First-principles data

HCl-dosed SiO2 (0001) surface (α-quartz, initially 9.7 geminal Si-OH per nm²) after adsorption of 0.7 HCl per nm², removal of one surface atom as H2O(g), cell area 1.44 nm² | rev-vdW-DF2//r²SCAN+rVV10 (remark: not checked against measurements; an upper bound) | energy of removal at the most favourable site found, using surface ligands where any are needed 0.84 eV